{"compound": "anatase (TiO2)", "system": "chromium incorporated on the titanium sublattice (Cr_{Ti}), charge +1, spin 1/2, about Cs symmetry, nucleus: O with 2 Ti at 1.93 to 1.96 Å and 1 Cr at 1.98 Å, 1.98 Å from the atom with the most spin", "method": "HSE06", "atomic p spin population ρ_p (PAW sphere) [electrons]": -0.015}